DFT results

The etch step (*O)3SiCl + HCl(g) → (*O)2SiCl2 + *OH (HCl breaking the Si-O back bond) on amorphous SiO2 with 4.1 OH per nm² (at the Si that starts bonded to O at 1.61, O at 1.62, O at 1.64 and Cl at 2.04 Å, whose 1.64 Å bond breaks, 1.45 nm² cell) was studied in RPBE//r2SCAN+rVV10 (remark: not checked against measurements; one patch of a glass that a learned potential made; one site of one small amorphous model; the reference surface relaxed to a lower form; the surface is metastable, as it has a lower form), where its reactant adsorption energy (negative if bound) equals -0.12 eV, its ΔE (separated reactants → product) equals -0.60 eV and its net energy change from non-interacting reactants to product at the preferred site among those tested equals -1.14 eV. Within HSE06-D3(BJ)//r2SCAN+rVV10, the etch step (*N)2(*NH)Si(OH) + HF(g) → (*N)(*NH)SiF(OH) + *NH (HF breaking the Si-N back bond (to *N)) on β-Si3N4(0001) slab capped with 6.0 NH2/nm² and 6.0 NH/nm² (1.50 nm² cell) (remark: not checked against measurements) is found to have a reactant adsorption energy (negative if bound) of -0.67 eV, a ΔE (separated reactants → product) of 0.24 eV and a net energy change from non-interacting reactants to product at the preferred site among those tested of 0.06 eV. Within ωB97M-V//r2SCAN+rVV10 with a CCSD(T) cluster correction, the etch step (*Si)2SiF2 + H2O(g) → (*Si)SiF2(OH) + *SiH (H2O breaking the Si-Si back bond; once the site has reacted with 1 HF) on Si(100)-(2×1), with one H on each dimer atom (1.18 nm² cell) (remark: not checked against measurements) is found to have an adsorption energy before reaction (negative if bound) of -0.25 eV and a ΔE_rxn (separated reactants → product) of -0.88 eV. Within HSE06-D3(BJ)//r2SCAN+rVV10, the reaction Ge2H6(g) → GeH3* + GeH3* (dissociative adsorption) at two bonded surface atoms (bare Ge and bare Ge) on otherwise H-covered Ge(110) (1.36 nm² cell) (remark: not checked against measurements) is found to have an adsorption energy before reaction (negative if bound) of -0.62 eV and a product energy referenced to the separated reactants, at the energetically preferred site found of -2.25 eV. Within r2SCAN+rVV10, the ligand transfer F* + SiCl4 → Cl* + SiFCl3, which hands Cl to a top Hf atom (originally bonded to 5 F and 1 O) on F-covered amorphous HfO2 (6.7 F atoms/nm²) (1.19 nm² cell) (remark: not checked against measurements; one patch of a glass that a learned potential made; the surface is metastable, as it has a lower form) is found to have an adsorption energy before reaction (negative if bound) of -0.67 eV, an energy of the separated products relative to the separated reactants of -0.30 eV, a reaction energy with products still adsorbed, relative to the separated reactants of -0.63 eV and a desorption energy (E_des) of the gas-phase product of 0.34 eV. The etch step SF6(g) → 3 F (each on 1 Rh) + SF3 (near the surface, with no covalent bond to it), where the SF3 is held as a cation (SF6 breaking its S-F bond) on clean Rh(111) surface (0.99 nm² cell) was studied in rev-vdW-DF2//r2SCAN+rVV10 (remark: not checked against measurements; its electronic state is in doubt; r2SCAN+rVV10's magnetism here may be an artefact), where its adsorption energy before reaction (negative if bound) equals -0.19 eV and its ΔE_rxn (separated reactants → product) equals -1.80 eV. The etch step CF4(g) → CF3 (on 1 Cu) + F (on 3 Cu) (CF4 breaking its C-F bond) on clean Cu(111) surface (0.88 nm² cell) was studied in RPBE//r2SCAN+rVV10 (remark: not checked against measurements), where its adsorption energy before reaction (negative if bound) equals 0.13 eV and its ΔE_rxn (separated reactants → product) equals 1.01 eV. The etch step *NH + HBr(g) → Br (on 1 Al) + *NH-H (HBr splitting its H-Br bond) on AlN(10-10) surface passivated with one fluorine atom on every top-layer aluminum and one hydrogen atom on every top-layer nitrogen (0.93 nm² cell) was studied in r2SCAN+rVV10 (remark: not checked against measurements), where its reactant adsorption energy (negative if bound) equals -0.43 eV and its ΔE (separated reactants → product) equals 1.64 eV.